Calculated properties

With ωB97M-V/SMD//B3LYP-D4, we obtain for the transition state in the aqueous cleavage of the Zr-N bond of ZrF3-NHZr(OH)3 (a cluster model of the oxidised surface of a nitride of Zr) by acid hydrolysis with H3O⁺ (3 further explicit waters, etchant at 1 mol/L, hydrolysis; at this point: Zr-N breaks) a Zr-N Wiberg bond order (bond to the leaving group) of 0.07, an intrinsic atomic orbital charge on the central Zr of 1.88 e and an intrinsic atomic orbital charge on the leaving N of -0.94 e.